- trigonal GaAl5SbAs5 in P3m1: PBEsol (remark: without LO-TO splitting) highest-frequency Γ mode without LO–TO splitting 380 1/cm
- monoclinic FeC2N2S2 in C2/m, uniaxial strain ∥ [100]: +1.5%: rVV10 (remark: not the ground state; without LO-TO splitting) highest-frequency Γ mode without LO–TO splitting 2046 1/cm
- hexagonal NbRuSi in P-6m2, (10-10) in-plane biaxial strain of +1%: PET-OMat-S (machine-learned potential) (remark: without LO-TO splitting) highest-frequency Γ mode without LO–TO splitting 358 1/cm
- cubic MgScCu4 in F-43m, uniaxial strain ∥ [111]: +2%: PBEsol (remark: without LO-TO splitting) highest-frequency Γ mode without LO–TO splitting 304 1/cm
- tetragonal FePt2In in P4/mmm: PET-OMat-S (machine-learned potential) (remark: not the ground state; without LO-TO splitting) highest-frequency Γ mode without LO–TO splitting 226 1/cm
- Ge3Si11 in R3m, +1.6% uniaxial strain along [1-100]: Tersoff (force field) (remark: without LO-TO splitting) highest-frequency Γ mode without LO–TO splitting 519 1/cm
- rhombohedral B4PAsSb2 in R3m: LDA (remark: without LO-TO splitting) highest-frequency Γ mode without LO–TO splitting 771 1/cm
- orthorhombic Cu2GeSe3, (001) in-plane biaxial strain of +0.5%: PBEsol (remark: without LO-TO splitting) highest-frequency Γ mode without LO–TO splitting 261 1/cm